First-principles data

Compound & System & Theory & Remark & Result \\
\hline
gaseous SiMe(OMe) & name: methoxo(methyl)silicon & binary-encounter-Bethe (BEB) theory on G0W0 levels//ωB97X-D3(BJ) & not checked against measurements & total ionization cross section at an incident electron energy of 70 eV 11.6 Å²; total ionization cross section at an incident electron energy of 100 eV 11.2 Å²; total ionization cross section at an incident electron energy of 200 eV 8.75 Å²; total ionization cross section at an incident electron energy of 500 eV 5.09 Å²; total ionization cross section at an incident electron energy of 1000 eV 3.07 Å² \\
SiO$_{2}$/Si$_{0.5}$Ge$_{0.5}$(001) strained to Si & O atom (bonded to 3 Si at 1.76 to 1.87 Å; 2.6 Å from the defect's centre; 1.6 Å into the Si0.5Ge0.5 from the interface) at interstitial H (charge +1; 0.4 Å into the amorphous SiO2 from the interface) in a stack & HSE06 & one small model of the interface; the alloy is an ordered stand-in; includes a wider rearrangement of the stack & O IAO charge (ground state) -0.79 e \\